Calculated properties

According to rSCAN, a nanosheet of WSeTe (space group P-3m1) (1 monolayer) (remark: doubtful) has an electron affinity of 4.1 eV.
According to TPSS, an O-for-N substitution in wurtzite aluminum nitride (with 25% oxygen) (remark: doubtful: the moment doesn't fit the electron count, so bands are partly filled on this k-mesh) has a computed widest gap in the density of states around E_F of 2.133 eV and a computed energy of the lowest unoccupied state relative to the highest occupied state of 0.000 eV. Experiment gives undoped AlN (wurtzite, P63mc) a band gap of 6.28 eV (300 K).